Calculated properties

- sulvanite-type Cu3TaS4 in P-43m: r2SCAN+rVV10 energy of the cheapest swap of two unlike atoms 3.35 eV
- LaSBr in Pbca: r2SCAN electronic permittivity by r2SCAN 4.88